DFT results

Cd1 Ge2 Se2 (space group P3̄m1) by HSE06 → magnetic moment per atom 0.00 μ_B/atom